DFT results

hexagonal NiCrSb2 [No. 194]
functional: HSE06
remark: not the ground state
N(E) within ~0.2 eV of EF: 0.341 states/eV per atom
spin polarization around the Fermi energy: 40.87 %
arithmetic mean of the Voigt and Reuss shear moduli: 22.87 GPa
aggregate Young's modulus Y (VRH): 62.19 GPa
elastic modulus C11: 103.9 GPa
elastic modulus C12: 60.92 GPa

orthorhombic FeIrSe3 [No. 36], constrained to the FeCoSe3 lattice
functional: PBEsol
N(E) within ~0.2 eV of EF: 0.360 states/eV per atom

orthorhombic Zr5NbC2As2 [No. 38], constrained to the Ti5NbC2As2 lattice
functional: PBEsol
remark: doubtful
N(E) within ~0.2 eV of EF: 0.338 states/eV per atom

tetragonal HfPt2 [No. 139]
functional: PBEsol
N(E) within ~0.2 eV of EF: 0.583 states/eV per atom
average vF: 4.211 10⁵ m/s
arithmetic mean of the Voigt and Reuss shear moduli: 44.42 GPa
aggregate Young's modulus Y (VRH): 124.7 GPa
VRH Poisson's ratio: 0.404

cubic SrTlO3 [No. 221], constrained to the BaTlO3 lattice
functional: LDA
N(E) within ~0.2 eV of EF: 0.514 states/eV per atom

monoclinic In2AlP3 [No. 12]
functional: r2SCAN+rVV10
N(E) within ~0.2 eV of EF: 0.298 states/eV per atom

tetragonal Zr4PtCu [No. 97]
functional: WC
N(E) within ~0.2 eV of EF: 1.130 states/eV per atom

tetragonal Ca2MgHgAs4 [No. 119], constrained to the Ba2MgHgAs4 lattice
functional: HSE06
N(E) within ~0.2 eV of EF: 0.166 states/eV per atom